DFT results

crystal & symmetry & case & theory & remark & maximum zone-center phonon frequency (no LO-TO splitting) [cm⁻¹] \\
\hline
Al$_2$Cu$_2$Ag$_2$ZrHf & P$\bar{4}$m2 & - & PET-OMAD-S (machine-learned potential) & without LO-TO splitting & 262 \\
YGaAl2N4 & Pmm2 & +3.6% uniaxial strain along [010], other dimensions held & HSE06 & without LO-TO splitting & 704 \\